amorphous ternary oxide containing indium and zinc in a mole ratio of 1 to 1, O atom (neighbours Zn at 1.99 Å (which has 4 O), Zn at 2.01 Å (4 O), In at 2.01 Å (3 O); 3.89 Å from the defect) at an O vacancy holding one H (charge 0; as H on metal; the missing O was bonded to 1 In and 2 Zn; nearest metals Zn at 1.6 Å, In at 2.1 Å, Zn at 2.3 Å, In at 2.9 Å and Zn at 3.4 Å)
functional: HSE06 on r2SCAN geometries
remark: a learned potential made the glass; this form is never the stable one in HSE06
s-channel spin population in the atom's projector augmented-wave sphere: 0.003 electrons
p-projected spin density integrated over the atomic PAW sphere: 0.066 electrons

amorphous ternary oxide containing gallium and zinc in a mole ratio of 1 to 5, Zn atom (neighbours O at 1.93, 1.98, 2.01 and 2.09 Å; nearest metal Zn at 2.76 Å; 2.12 Å from the defect) at an O vacancy holding one H (charge 0; as H on metal; the missing O was bonded to 4 Zn; nearest metals Zn at 1.8 Å, Zn at 1.9 Å, Zn at 2.1 Å, Zn at 2.4 Å and Zn at 3.6 Å)
functional: HSE06 on r2SCAN geometries
remark: a learned potential made the glass; this form is never the stable one in HSE06
s-channel spin population in the atom's projector augmented-wave sphere: 0.003 electrons
p-projected spin density integrated over the atomic PAW sphere: 0.003 electrons
on-site d spin population (PAW sphere): 0.001 electrons

amorphous InGaZnO4, Zn atom (neighbours O at 1.90, 1.99 and 2.12 Å; H at 1.76 Å; nearest metal Ga at 2.86 Å; 1.76 Å from the defect) at an O vacancy holding one H (charge 0; as H on metal; the missing O was bonded to 1 Ga and 2 Zn; nearest metals Ga at 1.9 Å, Zn at 1.9 Å, Zn at 2.2 Å, Zn at 3.4 Å and Ga at 3.8 Å)
functional: LAK on r2SCAN geometries
remark: a learned potential made the glass; it may ionize in a larger cell; this form is never the stable one in HSE06
s-channel spin population in the atom's projector augmented-wave sphere: 0.008 electrons
p-projected spin density integrated over the atomic PAW sphere: 0.009 electrons
on-site d spin population (PAW sphere): 0.006 electrons

amorphous ternary oxide containing indium and gallium in a mole ratio of 1 to 2, H atom (neighbours Ga at 1.58 Å (which has 3 O), Ga at 2.13 Å (3 O); nearest O at 2.58 and 2.76 Å) at an O vacancy holding one H (charge 0; as H on metal; the missing O was bonded to 1 In and 2 Ga; nearest metals Ga at 1.8 Å, Ga at 1.9 Å, In at 2.5 Å, In at 3.3 Å and Ga at 3.4 Å)
functional: HSE06 on r2SCAN geometries
remark: a learned potential made the glass; this form is never the stable one in HSE06
s-channel spin population in the atom's projector augmented-wave sphere: 0.014 electrons

amorphous ternary oxide containing gallium and zinc in a mole ratio of 1 to 2, Zn atom (neighbours O at 2.00, 2.13 and 2.14 Å; H at 1.65 Å; nearest metal Zn at 2.81 Å; 1.65 Å from the defect) at an O vacancy holding one H (charge 0; as H on metal; the missing O was bonded to 1 Ga and 2 Zn; nearest metals Zn at 1.7 Å, Ga at 1.9 Å, Zn at 2.3 Å, Zn at 3.2 Å and Zn at 3.4 Å)
functional: LAK on r2SCAN geometries
remark: a learned potential made the glass; it may ionize in a larger cell; this form is never the stable one in HSE06
s-channel spin population in the atom's projector augmented-wave sphere: -0.002 electrons
p-projected spin density integrated over the atomic PAW sphere: 0.013 electrons
on-site d spin population (PAW sphere): 0.023 electrons

amorphous In-Ga-Zn-O (In:Ga:Zn = 1:1:2), H atom (neighbours Zn at 1.77 Å (which has 3 O), In at 1.93 Å (4 O); nearest O at 2.65 and 2.70 Å) at an O vacancy holding one H (charge 0; as H on metal; the missing O was bonded to 2 In and 2 Zn; nearest metals In at 2.0 Å, Zn at 2.1 Å, In at 2.2 Å, Zn at 2.2 Å and Zn at 3.5 Å)
functional: HSE06 on r2SCAN geometries
remark: a learned potential made the glass; this form is never the stable one in HSE06
s-channel spin population in the atom's projector augmented-wave sphere: 0.025 electrons

amorphous ternary oxide containing indium and gallium in a mole ratio of 3 to 1, In atom (neighbours O at 2.07, 2.10, 2.13, 2.22 and 2.23 Å; nearest metal Ga at 2.89 Å; 2.35 Å from the defect) at an O vacancy (charge +1; the missing O was bonded to 2 In and 1 Ga; nearest metals Ga at 1.7 Å, In at 2.3 Å, In at 2.4 Å, In at 3.1 Å and Ga at 3.5 Å)
functional: LAK on r2SCAN geometries
remark: a learned potential made the glass; this form is never the stable one in HSE06
s-channel spin population in the atom's projector augmented-wave sphere: 0.002 electrons
p-projected spin density integrated over the atomic PAW sphere: 0.006 electrons
on-site d spin population (PAW sphere): 0.007 electrons

amorphous ternary oxide containing gallium and zinc in a mole ratio of 2 to 1, O atom (neighbours Ga at 1.77 Å (which has 3 O), Ga at 1.93 Å (5 O), Ga at 2.08 Å (5 O); 2.64 Å from the defect) at an O vacancy (charge +1; the missing O was bonded to 2 Ga and 1 Zn; nearest metals Ga at 1.7 Å, Ga at 1.7 Å, Zn at 2.1 Å, Zn at 3.6 Å and Zn at 3.8 Å)
functional: LAK on r2SCAN geometries
remark: a learned potential made the glass; this form is never the stable one in HSE06
s-channel spin population in the atom's projector augmented-wave sphere: 0.003 electrons
p-projected spin density integrated over the atomic PAW sphere: 0.069 electrons

amorphous In-Ga-Zn oxide (In:Ga:Zn = 1:1:4), Zn atom (neighbours O at 1.91, 1.92, 2.06 and 2.06 Å; nearest metal Ga at 2.86 Å; 6.32 Å from the defect) at an O vacancy holding one H (charge 0; as H on metal; the missing O was bonded to 2 Ga and 2 Zn; nearest metals Ga at 1.8 Å, Zn at 1.8 Å, Zn at 2.5 Å, Ga at 2.6 Å and Zn at 3.3 Å)
functional: r2SCAN
remark: a learned potential made the glass; it may ionize in a larger cell; this form is never the stable one in HSE06
s-channel spin population in the atom's projector augmented-wave sphere: 0.003 electrons
p-projected spin density integrated over the atomic PAW sphere: 0.002 electrons
on-site d spin population (PAW sphere): 0.000 electrons

amorphous In-Ga-Zn oxide (In:Ga:Zn = 3:1:1), Ga atom (neighbours O at 1.89, 1.95, 2.04, 2.05, 2.08 and 2.22 Å; nearest metal Ga at 2.89 Å; 6.03 Å from the defect) at an O vacancy holding one H (charge 0; as H on metal; the missing O was bonded to 2 In and 2 Zn; nearest metals Zn at 1.9 Å, In at 2.3 Å, In at 2.3 Å, Zn at 2.5 Å and Zn at 3.1 Å)
functional: LAK on r2SCAN geometries
remark: a learned potential made the glass; it may ionize in a larger cell; this form is never the stable one in HSE06
s-channel spin population in the atom's projector augmented-wave sphere: 0.007 electrons
p-projected spin density integrated over the atomic PAW sphere: 0.004 electrons
on-site d spin population (PAW sphere): 0.001 electrons

amorphous ternary oxide containing gallium and zinc in a mole ratio of 5 to 1, Ga atom (neighbours O at 1.81, 1.82, 1.87 and 1.88 Å; nearest metal Ga at 3.10 Å; 4.89 Å from the defect) at an O vacancy holding one H (charge 0; as H on metal; the missing O was bonded to 2 Ga and 2 Zn; nearest metals Zn at 1.8 Å, Ga at 1.9 Å, Ga at 2.0 Å, Zn at 2.2 Å and Ga at 3.3 Å)
functional: HSE06 on r2SCAN geometries
remark: a learned potential made the glass; it may ionize in a larger cell; this form is never the stable one in HSE06
s-channel spin population in the atom's projector augmented-wave sphere: 0.008 electrons
p-projected spin density integrated over the atomic PAW sphere: 0.006 electrons
on-site d spin population (PAW sphere): 0.001 electrons

amorphous ternary oxide containing indium and zinc in a mole ratio of 2 to 1, O atom (neighbours In at 2.13 Å (which has 4 O), In at 2.14 Å (5 O), In at 2.19 Å (6 O), In at 2.23 Å (6 O); 3.53 Å from the defect) at an O vacancy holding one H (charge 0; as H on metal; the missing O was bonded to 2 In and 1 Zn; nearest metals In at 2.1 Å, In at 2.2 Å, Zn at 2.8 Å, In at 3.5 Å and Zn at 3.7 Å)
functional: LAK on r2SCAN geometries
remark: a learned potential made the glass; it may ionize in a larger cell; this form is never the stable one in HSE06
s-channel spin population in the atom's projector augmented-wave sphere: 0.006 electrons
p-projected spin density integrated over the atomic PAW sphere: 0.057 electrons